Calculations on HgCd$_4$Te$_3$Se$_2$ (space group No. 44) with r2SCAN yield a mean atomic volume of 32.7 Å3/atom.

With PBEsol, we obtain for the Pd-Pt compound Pd$_5$Pt$_3$ (space group No. 139) a mean atomic volume of 14.7 Å3/atom.